Calculated properties

## YScW2N6 [C2/c]
r2SCAN meta-GGA results
shear modulus: 52.9 GPa
modulus of elasticity in tension: 139 GPa
Poisson ratio (ν): 0.31
density ρ: 6.48 g cm⁻³
bulk modulus (K): 118 GPa
universal elastic anisotropy index: 0.87

## Ba6Au3Ge [P2_1/m]
r2SCAN meta-GGA results
Ba 5d partial density of states at the Fermi level per eV per Ba atom: 0.67
Au 5d partial density of states at the Fermi level per eV per Au atom: 0.024
Ge 4s partial density of states at the Fermi level per eV per Ge atom: 0.024
Ge 4p partial density of states at the Fermi level per eV per Ge atom: 0.66

## MnAl2TeO8 [Cmmm]
r2SCAN+U shifted to the HSE06 gap results
n∞: 2.09
high-frequency relative permittivity: 4.36
index of refraction n for 589 nm light: 2.16
long-wavelength refractive-index anisotropy: 0.185
birefringence (λ = 589 nm): 0.218
νd: 19

## Mg4NiAu3 [P4/mmm]
r2SCAN meta-GGA results
imaginary dielectric function ε2 (interband only) at 0.5 eV: 71
imaginary dielectric function ε2 (interband only) at 0.75 eV: 53
imaginary dielectric function ε2 (interband only) at 1 eV: 38
imaginary dielectric function ε2 (interband only) at 1.25 eV: 26
imaginary dielectric function ε2 (interband only) at 1.5 eV: 24
imaginary dielectric function ε2 (interband only) at 2 eV: 17

## Ce2H2IBr3 [P3m1]
HSE06 hybrid DFT results
calculated Eg (direct): 4.06 eV

## CaPd2Zn2 [I4/mmm]
r2SCAN meta-GGA results
magnitude of CQ(Pd): 88.1 MHz
highest Pd NQR frequency: 26.4 MHz
electric field gradient Vzz at Zn: 0.67 ×10²¹ V/m²
electric field gradient asymmetry η at the zinc nucleus: 0.00
magnitude of CQ(Zn): 1.96 MHz
highest Zn NQR frequency: 0.589 MHz

## YMg2Pd4Zn [R-3m]
r2SCAN meta-GGA results
bare conduction-electron plasma energy Ep: 5.91 eV
lowest of the three principal unscreened plasma energies: 5.18 eV
lowest plasmon excitation energy: 10.96 eV
plasmonic quality factor −ε1/ε2 at 633 nm: 0.66
solar absorptivity of the opaque material: 33 %
daylight transmittance of a 10 nm film: 38 %

## C26H36NiO4P2 [P-1]
r2SCAN+rVV10 results
electric field gradient Vzz at Ni: 2.27 ×10²¹ V/m²
electric field gradient asymmetry η at the nickel nucleus: 0.91
magnitude of CQ(Ni): 8.89 MHz
highest Ni NQR frequency: 5.02 MHz
electric field gradient Vzz at P: -10.8 ×10²¹ V/m²
electric field gradient asymmetry η at the phosphorus nucleus: 0.09

## C24H36N2O6 [P-1]
r2SCAN+rVV10 shifted to the HSE06 gap results
n∞: 1.76
high-frequency relative permittivity: 3.11
index of refraction n for 589 nm light: 1.82
long-wavelength refractive-index anisotropy: 0.410
birefringence (λ = 589 nm): 0.508
νd: 15

## CaYCu [I4mm]
r2SCAN meta-GGA results
abs. cross section per particle volume (small sphere in water, 400–700 nm): 36 μm²/μm³
abs. cross section per particle volume (small sphere in water, 700–1350 nm): 6.8 μm²/μm³

## In2TeO6 [P321]
r2SCAN meta-GGA results
electron density-of-states effective mass: 0.24 m₀
300 K effective density of conduction-band states NC: 3e+18 cm^-3
energy separation between the two lowest conduction bands: 2.79 eV
effective mass of a hole (m*h): 7.0 m₀
effective hole mass for density of states calculations: 12 m₀
effective DOS Nv (T = 300 K): 1e+21 cm^-3

## La2CuAg2 [Amm2]
r2SCAN meta-GGA results
wavelength at the reflectance minimum: 410 nm
reflectance at the local minimum of the reflection spectrum: 39 %

## SmPu2O6 [P-3m1]
HSE06 hybrid DFT results
remark: 4f levels left out
calculated single-spin-channel band gap: 4.85 eV

## Ag6Zn5In [Cmmm]
r2SCAN meta-GGA results
imaginary dielectric function ε2 (interband only) at 3 eV: 8.8
imaginary dielectric function ε2 (interband only) at 5 eV: 2.8

## EuScIn6 [P4/mmm]
r2SCAN meta-GGA results
density of electronic states at εF: 0.47 per eV per atom

## Ag4MnTe4 [I-42m]
r2SCAN+rVV10 results
DOS at the Fermi level (SOC included): 0.51 per eV per atom